DFT results

We ran r²SCAN on KLiSn in I4/mmm and found that its T$_{vis}$ of a 10 nm film is 66 %.